{"formula": "gas-phase dissociation dioxane → C4H7O2 (SMILES [CH]1COCCO1) + H", "case": "parent molecule: 1,4-dioxane", "xc": "B2GP-PLYP-D3(BJ)//ωB97X-D3(BJ)", "remark": "not checked against measurements", "bond dissociation energy at 0 K [eV]": 4.01}
{"formula": "the gas-phase dissociation c-C4H2F4 → C4H2F3 (SMILES F[C]1C=CC1(F)F) + F", "case": "parent molecule: 3,3,4,4-tetrafluorocyclobutene", "xc": "B2GP-PLYP-D3(BJ)//ωB97X-D3(BJ)", "remark": "not checked against measurements", "bond dissociation energy at 0 K [eV]": 4.85}
{"formula": "the gas-phase dissociation Y(NH2) → Y + NH2", "xc": "r2SCAN-D4//ωB97X-D3(BJ)", "remark": "not checked against measurements; an atom's spin-orbit lowering may be too small", "bond dissociation energy at 0 K [eV]": 3.92}
{"formula": "gas-phase dissociation WO2(OMe) → WO(OMe) + O", "xc": "r2SCAN-D4//ωB97X-D3(BJ)", "remark": "not checked against measurements", "bond dissociation energy at 0 K [eV]": 7.44}
{"formula": "reaction Sc(NH₂)₂(g) → Sc(NH₂)(g) + NH₂(g)", "xc": "ωB97M-V//ωB97X-D3(BJ)", "remark": "not checked against measurements", "bond dissociation energy at 0 K [eV]": 3.79}
{"formula": "gas-phase dissociation SiHEt2 → SiHEt + C2H5", "xc": "PBE0-D3(BJ)//ωB97X-D3(BJ)", "remark": "not checked against measurements", "bond dissociation energy at 0 K [eV]": 2.64}
{"formula": "gas-phase bond fission of TaO₂F yielding TaOF + O", "xc": "CCSD(T)//ωB97X-D3(BJ)", "remark": "not checked against measurements", "bond dissociation energy at 0 K [eV]": 6.76}
{"formula": "gas-phase bond fission of MoO₂Cl₂ yielding MoO₂Cl + Cl", "xc": "ωB97M-V//ωB97X-D3(BJ)", "remark": "not checked against measurements", "bond dissociation energy at 0 K [eV]": 4.10}
{"formula": "gas-phase dissociation InEt2Cl → InEtCl + C2H5", "xc": "CCSD(T)//ωB97X-D3(BJ)", "remark": "not checked against measurements", "bond dissociation energy at 0 K [eV]": 2.43}
{"formula": "unimolecular decomposition of Si₂F₆ to 2 SiF₃ in the gas phase", "case": "parent molecule: hexafluorodisilane", "xc": "PBE0-D3(BJ)//ωB97X-D3(BJ)", "remark": "not checked against measurements", "bond dissociation energy at 0 K [eV]": 3.53}
{"formula": "gas-phase dissociation GaH3(SMe2) → GaH2(SMe2) + H", "xc": "r2SCAN-D4//ωB97X-D3(BJ)", "remark": "not checked against measurements", "bond dissociation energy at 0 K [eV]": 3.37}
{"formula": "gas-phase dissociation RuCpH(CO) → RuCpH + CO", "xc": "ωB97M-V//ωB97X-D3(BJ)", "remark": "not checked against measurements; far from the other functionals", "bond dissociation energy at 0 K [eV]": 1.97}
{"formula": "gas-phase dissociation HfCl2(NEtMe) → HfCl2 + NEtMe", "xc": "B2GP-PLYP-D3(BJ)//ωB97X-D3(BJ)", "remark": "not checked against measurements; spin-contaminated", "bond dissociation energy at 0 K [eV]": 4.19}
{"formula": "gas-phase dissociation GeH2(OMe)2 → GeH2(OMe) + OCH3", "xc": "r2SCAN-D4//ωB97X-D3(BJ)", "remark": "not checked against measurements", "bond dissociation energy at 0 K [eV]": 3.60}
{"formula": "reaction CH₂FCHF(g) → CH₂F(g) + CHF(g)", "case": "parent molecule: 1,2-difluoroethyl radical", "xc": "ωB97M-V//ωB97X-D3(BJ)", "remark": "not checked against measurements", "bond dissociation energy at 0 K [eV]": 3.74}
{"formula": "gas-phase bond fission of BClBr₂ yielding BClBr + Br", "xc": "PBE0-D3(BJ)//ωB97X-D3(BJ)", "remark": "not checked against measurements", "bond dissociation energy at 0 K [eV]": 4.21}
{"formula": "the gas-phase dissociation AlMe2(AsH3) → AlMe2 + AsH3", "xc": "r2SCAN-D4//ωB97X-D3(BJ)", "remark": "not checked against measurements", "bond dissociation energy at 0 K [eV]": 0.37}
{"formula": "gas-phase dissociation WF5(SMe) → WF5 + SMe", "xc": "ωB97M-V//ωB97X-D3(BJ)", "remark": "not checked against measurements", "bond dissociation energy at 0 K [eV]": 2.13}
{"formula": "gas-phase bond fission of IrCl(NH₂) yielding Ir(NH₂) + Cl", "xc": "PBE0-D3(BJ)//ωB97X-D3(BJ)", "remark": "not checked against measurements; a ground state's spin is unsure", "bond dissociation energy at 0 K [eV]": 3.92}
{"formula": "reaction NbO(NH₂)₂(g) → NbO(NH₂)(g) + NH₂(g)", "xc": "CCSD(T)//ωB97X-D3(BJ)", "remark": "not checked against measurements; some of this molecule's thresholds have a large triples correction", "bond dissociation energy at 0 K [eV]": 4.61}
{"formula": "gas-phase dissociation Co(allyl)(CO)3 → Co(CO)3 + allyl", "xc": "B2GP-PLYP-D3(BJ)//ωB97X-D3(BJ)", "remark": "not checked against measurements; the double hybrid and the other functionals disagree; spin-contaminated", "bond dissociation energy at 0 K [eV]": 4.20}
{"formula": "gas-phase dissociation GaCl2(OSiMe3) → GaCl2 + OSiMe3", "xc": "r2SCAN-D4//ωB97X-D3(BJ)", "remark": "not checked against measurements", "bond dissociation energy at 0 K [eV]": 4.21}
{"formula": "the gas-phase dissociation SbI → Sb + I", "xc": "PBE0-D3(BJ)//ωB97X-D3(BJ)", "remark": "not checked against measurements", "bond dissociation energy at 0 K [eV]": 2.19}
{"formula": "gas-phase dissociation GeCl2(py) → GeCl2 + pyridine", "case": "py: pyridine", "xc": "r2SCAN-D4//ωB97X-D3(BJ)", "remark": "not checked against measurements", "bond dissociation energy at 0 K [eV]": 1.03}